film of TaAs<sub>2</sub>(20-1) (C2/m) on Ta<sub>2</sub>C(0001) (P-3m1), lattice match 2 / r2SCAN+rVV10 / work of separation (WoS): 4.22 J m-2 / shortest distance across the interface: 2.53 Å / contact potential difference Φ(TaAs<sub>2</sub>) − Φ(Ta<sub>2</sub>C): 0.154 eV
Cm ScAl3N4(010) [wurtzite (11-20)] on P63/mmc CuScO2(10-10) / r2SCAN+rVV10 / work of separation (WoS): 1.57 J m-2 / shortest distance across the interface: 1.75 Å / interface dipole Δ: -0.113 eV